How well do first-principles methods describe ZrBr2 (R-3)?

Lattice constant a. Calculations give 13.67 Å with DFT-r2SCAN. Experiment gives 13.577 Å (Zr6I12 type, X-ray powder diffraction).

Lattice constant c. Calculations give 9.429 Å with DFT-r2SCAN. In the lab it is 9.287 Å (Zr6I12 type, X-ray powder diffraction).